Calculations on an O atom (bonded to 2 In, 1 Ga and 1 Zn; 2.73 Å from the defect) at an O vacancy holding one H (charge -1; as H on metal; the missing O was bonded to 1 In, 2 Ga and 1 Zn; nearest metals Zn at 2.1 Å, In at 2.2 Å, Ga at 2.2 Å, Ga at 2.8 Å and Zn at 3.1 Å) in amorphous In-Ga-Zn-O (In:Ga:Zn = 1:4:1) with LAK on r2SCAN geometries (remark: such values missed their lab check; a learned potential made the glass; it may ionize in a larger cell; metals trap two of the electrons, and in HSE06 such forms are almost never as stable as charge +1) yield a quadrupole coupling C_Q of ¹⁷O of -1.87 MHz.